{"formula": "Nb2Ni", "sg": "I4/mcm", "xc": "GGA-PBEsol", "bulk modulus [GPa]": 208}